Calculated properties

InAu$_2$Bi in Pm
functional: GGA-PBEsol
calculated band gap: 0.00 eV

cubic perovskite cesium calcium bromide
functional: GGA-PBEsol
calculated band gap: 4.39 eV

Ag$_5$InO$_4$ in P2/m
functional: r²SCAN
calculated band gap: 0.00 eV

In$_3$Al in Cmmm
functional: GGA-PBEsol
calculated band gap: 0.00 eV